Calculated properties

rhombohedral ordered Hg0.2Zn0.8Se0.4Te0.6 (#160), +1.2% uniaxial deformation along [11-20]
functional: r²SCAN
computed Eg^dir: 0.190 eV